First-principles data

transition-state theory on r²SCAN+rVV10 run on clean (111) facet of Cu, reaction Ru(EtCp)(NC4H4) → Ru(EtCp)* + NC4H4* (Ru(EtCp)(NC4H4) = (ethylcyclopentadienyl)(pyrrolyl)ruthenium) at a full inhibitor layer of aniline (bound by aniline → C6H6N* + ½ H2; 5.4 per nm²), less one molecule per cell,, 1.48 nm² cell, gas at 10 Pa (remark: not checked against measurements; a higher saddle may lie on the way; a surface atom is drawn up, over an unknown barrier; from a constrained structure, not a true saddle; with estimated vibrations) finished: log10 of the prefactor of the reaction from the adsorbed state in s⁻¹ at 250 °C = 13.4, base-10 logarithm of the unimolecular rate constant from the adsorbed state in s⁻¹ at 250 °C = -13.7
transition-state theory on r²SCAN+rVV10 run on amorphous MoO3 with 4.1 OH/nm² (model of the native oxide on Mo), reaction O-H* + HfCl4 → O-HfCl3* + HCl at a full inhibitor layer of ethanol (bound by EtOH + OH* → C2H5O* + H2O; 3.4 per nm²), 1.46 nm² cell, gas at 10 Pa (remark: not checked against measurements; from a constrained structure, not a true saddle; one patch of a glass that a learned potential made; with estimated vibrations) finished: log10 of the prefactor of the reaction from the adsorbed state in s⁻¹ at 250 °C = 13.1, base-10 logarithm of the unimolecular rate constant from the adsorbed state in s⁻¹ at 250 °C = 2.8
transition-state theory on r²SCAN+rVV10 run on amorphous SiO2 film surface with an areal OH density of 4.1/nm², reaction O-[C3H9Si]* + GaCl3 → O-GaCl2* + [C3H9Si]Cl at a full inhibitor layer of (dimethylamino)trimethylsilane (bound by SiMe3(NMe2) + H* → SiC3H9* + C2H7N; 2.8 per nm²), 1.45 nm² cell, gas at 10 Pa (remark: not checked against measurements; one patch of a glass that a learned potential made; the slab has a lower form; with estimated vibrations) finished: log10 of the prefactor of the reaction from the adsorbed state in s⁻¹ at 250 °C = 13.1, base-10 logarithm of the unimolecular rate constant from the adsorbed state in s⁻¹ at 250 °C = -2.0
transition-state theory on r²SCAN+rVV10 run on clean (0001) facet of Ru, reaction Ta(NtBu)(NMe2)3 → Ta(NtBu)(NMe2)2* + NMe2* (Ta(NtBu)(NMe2)3 = (tert-butylimido)tris(dimethylamido)tantalum) at a full inhibitor layer of butanethiol (bound by BuSH → C4H9S* + ½ H2; 5.7 per nm²), 1.57 nm² cell, gas at 10 Pa (remark: not checked against measurements; a surface atom is drawn up, over an unknown barrier; from a constrained structure, not a true saddle; with estimated vibrations) finished: log10 of the prefactor of the reaction from the adsorbed state in s⁻¹ at 250 °C = 9.3, base-10 logarithm of the unimolecular rate constant from the adsorbed state in s⁻¹ at 250 °C = -59.3
transition-state theory on r²SCAN+rVV10 run on amorphous HfO2 with 6.7 OH per nm², reaction O-[C3H9Si]* + Y(MeCp)3 → O-Y(MeCp)2* + [C3H9Si]MeCp (Y(MeCp)3 = tris(methylcyclopentadienyl)yttrium) at a full inhibitor layer of (dimethylamino)trimethylsilane (bound by SiMe3(NMe2) + H* → SiC3H9* + C2H7N; 2.5 per nm²), less one molecule per cell,, 1.19 nm² cell, gas at 10 Pa (remark: not checked against measurements; a higher saddle may lie on the way; a spectator ligand has slipped on or left its metal; one patch of a glass that a learned potential made; with estimated vibrations) finished: log10 of the prefactor of the reaction from the adsorbed state in s⁻¹ at 250 °C = 10.7, base-10 logarithm of the unimolecular rate constant from the adsorbed state in s⁻¹ at 250 °C = -23.2
transition-state theory on r²SCAN+rVV10 run on amorphous Al2O3 film surface with an areal OH density of 7.2/nm², reaction O-[C3H9Si]* + InCp → O-In* + [C3H9Si]C5H5 (InCp = (cyclopentadienyl)indium) at a full inhibitor layer of (dimethylamino)trimethylsilane (bound by SiMe3(NMe2) + H* → SiC3H9* + C2H7N; 2.7 per nm²), less one molecule per cell,, 1.11 nm² cell, gas at 10 Pa (remark: not checked against measurements; one patch of a glass that a learned potential made; the slab has a lower form; with estimated vibrations) finished: log10 of the prefactor of the reaction from the adsorbed state in s⁻¹ at 250 °C = 12.4, base-10 logarithm of the unimolecular rate constant from the adsorbed state in s⁻¹ at 250 °C = -11.0
transition-state theory on r²SCAN+rVV10 run on clean (0001) facet of Co, reaction HfCl4 → HfCl3* + Cl* at a full inhibitor layer of ethanol (bound by EtOH → C2H5O* + ½ H2; 5.4 per nm²), less one molecule per cell,, 1.47 nm² cell, gas at 10 Pa (remark: not checked against measurements; from a constrained structure, not a true saddle; the inhibitors move aside, over an unknown barrier; the reference layer relaxed to a lower form; the top may be a constrained point on the way into the layer; with estimated vibrations) finished: log10 of the prefactor of the reaction from the adsorbed state in s⁻¹ at 250 °C = 12.4, base-10 logarithm of the unimolecular rate constant from the adsorbed state in s⁻¹ at 250 °C = 8.7
transition-state theory on r²SCAN+rVV10 run on TiN(100) (clean surface), reaction SiH3(NSi2H6) → SiH3* + NSi2H6* at a full inhibitor layer of butanethiol (bound by BuSH → C4H9S* + ½ H2; 5.6 per nm²), 1.78 nm² cell, gas at 10 Pa (remark: not checked against measurements; from a constrained structure, not a true saddle; the inhibitors move aside, over an unknown barrier; the reference layer relaxed to a lower form; with estimated vibrations) finished: log10 of the prefactor of the reaction from the adsorbed state in s⁻¹ at 250 °C = 8.5, base-10 logarithm of the unimolecular rate constant from the adsorbed state in s⁻¹ at 250 °C = -35.7
transition-state theory on r²SCAN+rVV10 run on Si0.5Ge0.5(100)-(2×1), with one H on each dimer atom, reaction Si-H* + MoOCl4 → Si-Cl* + MoHOCl3, 1.22 nm² cell, gas at 10 Pa (remark: this method missed its lab check on sticking probabilities; a higher saddle may lie on the way; a lower path may exist; an electron probably moves on adsorption; one random arrangement of the alloy) finished: log10 of the prefactor of the reaction from the adsorbed state in s⁻¹ at 250 °C = 11.9, base-10 logarithm of the unimolecular rate constant from the adsorbed state in s⁻¹ at 250 °C = 3.8
transition-state theory on r²SCAN+rVV10 run on Mo(110) surface covered by half a monolayer of oxygen on triply coordinated sites in a (2×1) pattern, reaction Hf(NMe2)4 → HfC6H18N3* + C2H6N* (Hf(NMe2)4 = tetrakis(dimethylamido)hafnium) at a full inhibitor layer of butanethiol (bound by BuSH → C4H9S* + ½ H2; 5.0 per nm²), less one molecule per cell,, 1.82 nm² cell, gas at 10 Pa (remark: not checked against measurements; from a constrained structure, not a true saddle; the inhibitors move aside, over an unknown barrier; the reference layer relaxed to a lower form; with estimated vibrations) finished: log10 of the prefactor of the reaction from the adsorbed state in s⁻¹ at 250 °C = 7.8, base-10 logarithm of the unimolecular rate constant from the adsorbed state in s⁻¹ at 250 °C = -21.6
transition-state theory on r²SCAN+rVV10 run on clean (110) facet of W, reaction HfCp(NMe2)3 → Hf(C5H5)(NMe2)2* + NMe2* (HfCp(NMe2)3 = (cyclopentadienyl)tris(dimethylamido)hafnium) at a full inhibitor layer of butyltrihydroxysilane (bound by Si(nBu)(OH)3 → SiC4H11O3* + ½ H2; 5.4 per nm²), less one molecule per cell,, 1.48 nm² cell, gas at 10 Pa (remark: not checked against measurements; from a constrained structure, not a true saddle; the reference layer relaxed to a lower form; with estimated vibrations) finished: log10 of the prefactor of the reaction from the adsorbed state in s⁻¹ at 250 °C = 8.2, base-10 logarithm of the unimolecular rate constant from the adsorbed state in s⁻¹ at 250 °C = -74.1